First-principles data

According to r²SCAN+rVV10, the etch step (*Ge)2(*GeI)GeI + H2O(g) + H2O(g) → (*Ge)2(*GeI)Ge(OH) + HI(g) + H2O(g) (H2O replacing I, with a second H2O as the proton's relay) on Ge(100)-(2×1) passivated with one I per dimer atom (two per dimer) (cell area 1.28 nm²) has a zero-point correction to the co-adsorption energy of both molecules before reaction of 0.14 eV and a ZPE(separated products) − ZPE(separated reactants) of -0.09 eV.